DFT results

SrGa2P2 in P63/mmc (fixed SrAl2P2 cell) was studied in TM, where its median photon energy of the optical transitions equals 3.605 eV.